Calculated properties

ordered BeTe0.75Se0.25 [I-42m, tetragonal]
functional: DFT-r2SCAN
mass density: 4.88 g/cm3
energy above the convex hull of competing phases: 22 meV atom⁻¹
atomization energy per atom: 3.63 eV/atom

BiInO3 [Pnma, orthorhombic]
functional: r2SCAN+rVV10
shear elastic modulus: 62 GPa
Young's modulus: 164 GPa

Mn3Fe3Ga2 [Pmmm, orthorhombic]
functional: DFT-r2SCAN
formation energy from the elements: -0.11 eV/atom

BaPdH3 [P63/mmc]
functional: DFT-r2SCAN
V/N: 14.4 Å^3/atom

SrPdSb [P-6m2, hexagonal]
functional: DFT-r2SCAN
formation energy from the elements: -1.01 eV/atom

LiFe6Ge4 [R-3m, rhombohedral], u: 7.6, double counting: fixed, bands: r2scan, kelvin: 600
functional: r2SCAN+DMFT at 600 K with U = 7.6 eV and a fixed double counting
spectral weight on magnetic ions normalised to the total at the poorer edge of the DMFT energy gap, assigned 0 if there is no gap or a broad band sets it: 0.00 %

LiInS2 [Pna21]
functional: DFT-HSE06
computed energy gap: 3.32 eV
experimental value: band gap 3.57 eV (orthorhombic, direct)

orthorhombic Ni3(AsO4)2
functional: r2SCAN+DMFT at 600 K, paramagnetic
largest DMFT instantaneous on-site magnetic moment (z component): 1.91 μ_B
largest long-lived local moment along one axis in paramagnetic DMFT: 1.88 μ_B
E_g (DMFT, paramagnetic): 4.38 eV